First-principles data

CoB (cobalt monoboride) (P6_3/mmc, no. 194), lattice parameters set to IrB values
functional: mBEEF
mean density of states in a window of roughly ±0.2 eV centred on EF: 0.786 states/eV per atom
mean magnitude of the group velocity on the Fermi surface: 2.910 10⁵ m/s
degree of spin polarisation around EF: -3.31 %
largest atomic spin magnetic moment: 0.963 μ_B

SrPt3Cu2 (P6/mmm, no. 191)
functional: r2SCAN
remark: doubtful
mean density of states in a window of roughly ±0.2 eV centred on EF: 0.494 states/eV per atom

LaSc3S4 (Pm-3m, no. 221)
functional: HSE12
mean density of states in a window of roughly ±0.2 eV centred on EF: 0.434 states/eV per atom

YPdGa2 (R-3m, no. 166)
functional: WC
mean density of states in a window of roughly ±0.2 eV centred on EF: 0.445 states/eV per atom
mean magnitude of the group velocity on the Fermi surface: 5.613 10⁵ m/s

Y2InS (R-3m, no. 166), lattice parameters set to Sc2InS values
functional: HSE06
mean density of states in a window of roughly ±0.2 eV centred on EF: 0.384 states/eV per atom

Tl3H2F (I4/mmm, no. 139), lattice parameters set to K3H2F values
functional: TPSS
mean density of states in a window of roughly ±0.2 eV centred on EF: 0.112 states/eV per atom

ordered Ti0.25Hf0.75B (Pmm2, no. 25)
functional: GAM
mean density of states in a window of roughly ±0.2 eV centred on EF: 0.531 states/eV per atom

SrAg5 (F-43m, no. 216), external pressure of 2 GPa
functional: r2SCAN
remark: doubtful
mean density of states in a window of roughly ±0.2 eV centred on EF: 0.475 states/eV per atom

ordered Hf0.5Ti0.5Te3 (Pm, no. 6)
functional: r2SCAN
mean density of states in a window of roughly ±0.2 eV centred on EF: 0.273 states/eV per atom

Sn2TiSe4Te2 (C2/m)
functional: rVV10
mean density of states in a window of roughly ±0.2 eV centred on EF: 0.376 states/eV per atom

Sc2Co3Ga (R-3m)
functional: LDA (VWN)
mean density of states in a window of roughly ±0.2 eV centred on EF: 1.186 states/eV per atom

ZrTiZn (I4mm)
functional: r2SCAN
mean density of states in a window of roughly ±0.2 eV centred on EF: 0.946 states/eV per atom
mean magnitude of the group velocity on the Fermi surface: 2.921 10⁵ m/s
Drude plasma energy ħω_p averaged over directions: 3.786 eV
intraband plasma frequency ωp (E ∥ ab): 4.060 eV
unscreened plasma frequency along c: 3.167 eV
orientation-averaged ρλ product: 11.91 10⁻¹⁶ Ω m²

WPt2 (Immm, no. 71), [100] axis strained by -2.25%, remaining dimensions unchanged
functional: HSE06
mean density of states in a window of roughly ±0.2 eV centred on EF: 0.425 states/eV per atom
mean magnitude of the group velocity on the Fermi surface: 7.041 10⁵ m/s

AlSn3Cu2 (Fmm2, no. 42), -3.6% uniaxial strain parallel to [010]
functional: revTPSS
mean density of states in a window of roughly ±0.2 eV centred on EF: 0.363 states/eV per atom

YZn2Al (R-3m, no. 166), lattice parameters set to YPd2Al values
functional: SCAN
mean density of states in a window of roughly ±0.2 eV centred on EF: 0.399 states/eV per atom
mean magnitude of the group velocity on the Fermi surface: 6.700 10⁵ m/s

Pd5CdSe (P4/mmm, no. 123), lattice parameters set to Pd5InSe values
functional: LDA
mean density of states in a window of roughly ±0.2 eV centred on EF: 0.304 states/eV per atom